Calculations on the elementary step COH* → CO* + H* at the N/Ti-terminated (100) surface of TiN with harmonic transition-state theory on r2SCAN+rVV10//rev-vdW-DF2 (remark: the same calculation in rev-vdW-DF2 missed its lab check on barriers) yield a log₁₀ of the forward rate constant kf (s⁻¹) at 200 °C of 4.4, a log₁₀ of the forward rate constant kf (s⁻¹) at 300 °C of 5.7, a log₁₀ of the forward rate constant kf (s⁻¹) at 400 °C of 6.7 and a log10(k_rev/s⁻¹) at 300 °C, per site at unit coverages of -4.1.